Computed values

r2SCAN gives the Pt 4f photoelectron line of L12 CoPt3 (reference: platinum, in space group 225) a core-level binding energy shift of 0.37 eV and an initial-state component of the XPS chemical shift of 0.09 eV.